DFT results

K2NiF4-type K2FeF4 | HSE | calculated Eg (direct): 3.52 eV | density: 3.06 g cm⁻³
TlBSe2S (Cc, #9) | HSE | calculated Eg (direct): 2.24 eV
CsHg2I5 (P321, #150) | HSE | calculated Eg (direct): 2.26 eV
CaNi4O8 (R-3m, #166) | r²SCAN+U | calculated Eg (direct): 0.63 eV